First-principles data

| Compound | Space group | System | Functional | Computed band gap [eV] |
|---|---|---|---|---|
| CeAu2Ga2 | I4/mmm, tetragonal | - | DFT-HSE06 | 0.00 |
| Na2MnF6 | P-31m, trigonal | antiferromagnetic order between adjacent (0001) planes | GW (G₀W₀@r2SCAN) | 7.36 |
| potassium hexafluoroaluminate | I4/m, tetragonal | - | r2SCAN0 | 9.97 |
| TiNbNi2Cd2 | P-3m1, trigonal | - | DFT-r2SCAN | 0.00 |
| Hf2CAs | P63/mmc, hexagonal | - | DFT-HSE06 | 0.00 |
| Pb5HgSe6 | C2/m, monoclinic | biaxially strained by +1.5% in the (001) plane | vdW-DF | 0.49 |
| ScGa2Sb3As6 | P3m1, trigonal | - | rev-vdW-DF2 | 0.00 |
| Co2PtAl4 | R3m, rhombohedral | ordered R3m structure with 75% unlike-atom pairs | BEEF-vdW | 0.00 |